Simulation summary

With r2SCAN, we obtain for VCrAl (P3m1) a bare plasma frequency ωpl of 2.57 eV, a Fermi velocity vF (rms) of 3.01 ×10⁵ m/s, a figure of merit ρ0λ of 24.8 ×10⁻¹⁶ Ω m², a minimum plasma frequency of 2.51 eV, a ħω_p (max) of 2.59 eV and a resistivity–mean free path product along the best axis of 20.6 ×10⁻¹⁶ Ω m².

Calculations on (H3O)UO2(HSeO3)(SeO4) (#14) with r2SCAN+rVV10 shifted to the HSE06 gap yield an absorption threshold for vertical transitions at α = 1 μm⁻¹ of 4.52 eV, a computed offset of the absorption onset above the band gap of 0.05 eV, an absorption threshold for vertical transitions at α = 10 μm⁻¹ of 4.77 eV, an absorption coefficient at 589 nm from direct transitions of 0.00 per μm and an ideal solar conversion efficiency of a 0.5 micron thick PV cell without phonon-assisted absorption of 0.0 %.